DFT results

InGaZnO4 in the amorphous phase, O atom (bonded to 1 Ga and 2 Zn; 2.55 Å from the defect) at an O vacancy holding two H (charge 0; as two H on metals; the missing O was bonded to 2 In, 1 Ga and 1 Zn; nearest metals In at 2.1 Å, Zn at 2.2 Å, Ga at 2.3 Å, In at 2.6 Å and Zn at 3.0 Å); HSE06 on r2SCAN geometries (remark: such values missed their lab check; a learned potential made the glass); ¹⁷O NMR quadrupolar coupling parameter C_Q: 5.81 MHz